DFT results

Compound; Case; Method; Remark; Distance from Sn to its nearest bonded Cl neighbour [Å]; Longest Sn-Cl bond distance [Å]; d(Sn–O_surf) [Å]; Vertical distance above the highest heavy atom of the adsorbate-free surface [Å]
hydroxylated monoclinic HfO2(-111), with 2.3 terminal OH and 2.3 bridging OH per nm²; Sn atom (bonded to 4 Cl, and to O of the surface) of intact adsorbed SnCl4, coverage 0.76 per nm²; r2SCAN+rVV10; a bond of the surface opens; 2.32; 2.57; 1.99; 1.1